Computed values

HSE run on Ta5B2P [Fmmm, orthorhombic], Co atom occupying a Ta lattice site (CoTa) (4-fold site), 1 in 20 finished: DOS within ~0.4 eV of EF = 0.211 states/eV per atom, spin polarisation of the electronic states near the Fermi level = 4.30 %, net spin magnetic moment per cell = 1.143 μB, max. atomic spin moment ms = 1.422 μB
r²SCAN run on IrCu [Pmmn, orthorhombic] finished: DOS within ~0.4 eV of EF = 0.830 states/eV per atom
HSE run on EuZn2Sb2 [P-3m1, trigonal], under -2% of biaxial strain in the (0001) plane (on the ordered crystal's own axes) finished: DOS within ~0.4 eV of EF = 0.040 states/eV per atom, spin polarisation of the electronic states near the Fermi level = 57.11 %, max. atomic spin moment ms = 6.930 μB
GGA-PBEsol run on Ni7PdCu4Sn4 [Pmmm, orthorhombic] finished: DOS within ~0.4 eV of EF = 0.555 states/eV per atom, Voigt–Reuss–Hill shear modulus = 56.00 GPa, Hill-averaged Young's modulus = 151.4 GPa, maximum zone-centre vibrational frequency of the computational cell = 239.9 cm⁻¹, alloy formation enthalpy from the Pmmm parent compounds Pd2CuSn and Ni2CuSn = 11.92 meV/atom, Poisson's ratio (Hill) = 0.351
r2SCAN+D3(BJ) run on ordered Ta0.5Nb0.5WS4 [P-6m2, hexagonal], Sb atom occupying a S lattice site (SbS) (site 2 of 4), 1 in 24 finished: DOS within ~0.4 eV of EF = 0.493 states/eV per atom
HSE run on Zr [Fm-3m] finished: DOS within ~0.4 eV of EF = 1.182 states/eV per atom
GGA-PBEsol run on CaPd12Sn3 [P4/mmm], Pb substituting for Sn (site 2 of 2), 1 in 6 finished: DOS within ~0.4 eV of EF = 0.558 states/eV per atom
r2SCAN+SOC run on Al4Hf2NbC6 [R-3m, rhombohedral] finished: DOS within ~0.4 eV of EF = 0.174 states/eV per atom
HSE run on VPtGa [Cmcm], neutral Pt vacancy, 24-atom cell finished: DOS within ~0.4 eV of EF = 0.325 states/eV per atom, net spin magnetic moment per cell = 0.000 μB, max. atomic spin moment ms = 2.284 μB
MS-B86bl run on Y5Ir3 [P63/mcm] finished: DOS within ~0.4 eV of EF = 0.685 states/eV per atom
HSE run on PdCu7 [Fm-3m, cubic] finished: DOS within ~0.4 eV of EF = 0.181 states/eV per atom
r2SCAN+rVV10 run on bcc Au, substitutional Fe atom (FeAu), 1 in 32 (remark: doubtful: the run may have ended in a false, metastable or unconverged electronic or spin state) finished: DOS within ~0.4 eV of EF = 0.313 states/eV per atom, spin polarisation of the electronic states near the Fermi level = -15.22 %, net spin magnetic moment per cell = 3.099 μB, max. atomic spin moment ms = 3.343 μB
GGA-PBEsol run on Ta6CuPd3 [Amm2, orthorhombic] (remark: doubtful: it relaxed to a cell whose proportions differ from the given one's by over 8%) finished: DOS within ~0.4 eV of EF = 0.703 states/eV per atom, alloy formation enthalpy from the I4/mmm parent compounds Ta3Pd2 and Ta3Cu2 = -12.62 meV/atom
HSE run on Ca4InSb [P4/mmm, tetragonal] finished: DOS within ~0.4 eV of EF = 0.238 states/eV per atom
HSE run on Mg2Ag5Cu [Pbam, orthorhombic] finished: DOS within ~0.4 eV of EF = 0.237 states/eV per atom
r²SCAN run on KV2Br3Cl3 [Cm, monoclinic] finished: DOS within ~0.4 eV of EF = 0.430 states/eV per atom, spin polarisation of the electronic states near the Fermi level = 100 %, max. atomic spin moment ms = 2.316 μB, alloy formation enthalpy from the P-31m parent compounds KV2Cl6 and KV2Br6 = -6.345 meV/atom
HSE run on PuO2 [Fm-3m], neutral Li interstitial, 24-atom cell (remark: doubtful: the cells may be in different spin or electronic states, so their differences needn't come from the stated change) finished: DOS within ~0.4 eV of EF = 0.294 states/eV per atom
GGA-PBEsol run on FeAl6 [Cmcm, orthorhombic] finished: DOS within ~0.4 eV of EF = 0.338 states/eV per atom
GGA-PBEsol run on MnAl [P4/mmm], Sb substituting for Al, 1 in 16 finished: DOS within ~0.4 eV of EF = 0.589 states/eV per atom, spin polarisation of the electronic states near the Fermi level = -40.93 %, max. atomic spin moment ms = 2.300 μB
HSE run on Ca2VIr3 [P6_3/mmc, hexagonal], neutral Ca vacancy defect (Va(Ca)), 36-atom cell finished: DOS within ~0.4 eV of EF = 0.543 states/eV per atom
rMS-RPBEl run on ordered Hf0.5Zr0.5Pd2In [P-6m2, hexagonal], neutral Zr vacancy defect (VZr), 32-atom cell finished: DOS within ~0.4 eV of EF = 0.597 states/eV per atom
vdW-DF3-opt2 run on CaScSb [I4/mmm, tetragonal], neutral Sc vacancy defect (VSc), 30-atom cell finished: DOS within ~0.4 eV of EF = 0.907 states/eV per atom
MS-PBEl run on ordered Hf3In0.75Ga0.25 [P4/mmm, tetragonal] finished: DOS within ~0.4 eV of EF = 0.803 states/eV per atom
GGA-PBEsol run on Ta2W2MoN5 [P-6m2, hexagonal], neutral Mo vacancy defect (VMo), 40-atom cell finished: DOS within ~0.4 eV of EF = 0.327 states/eV per atom
r²SCAN run on ZrTiZnGa [I-4m2, tetragonal], vanadium atom occupying a Zr lattice site, 1 in 8 finished: DOS within ~0.4 eV of EF = 0.719 states/eV per atom
r2SCAN+D3(BJ)+SOC run on WMo6 [I4/mmm, tetragonal], Nb atom occupying a Mo lattice site (NbMo) (site 3 of 3), 3.33% Nb finished: DOS within ~0.4 eV of EF = 0.540 states/eV per atom
HSE run on Y3Se2 [P-3m1, trigonal] finished: DOS within ~0.4 eV of EF = 0.579 states/eV per atom
r²SCAN run on Sn3GeSi12 [Cm], neutral Sn vacancy (next to 3 Si and 1 Sn), 32-atom cell finished: DOS within ~0.4 eV of EF = 0.127 states/eV per atom
GGA-PBEsol run on Pt2Pd [I4/mmm, tetragonal], neutral Pd vacancy defect (VPd), 27-atom cell finished: DOS within ~0.4 eV of EF = 1.484 states/eV per atom
GGA-PBEsol run on MgSc2Sn [P4/mmm, tetragonal], neutral Mg on the Sn site (MgSn), 32-atom cell finished: DOS within ~0.4 eV of EF = 0.960 states/eV per atom
HSE run on YAu5 [F-43m, cubic] finished: DOS within ~0.4 eV of EF = 0.446 states/eV per atom
GGA-PBEsol run on Ti4NiC2 [Cmcm, orthorhombic], Fe atom occupying a Ni lattice site (FeNi), 1 in 6 finished: DOS within ~0.4 eV of EF = 0.594 states/eV per atom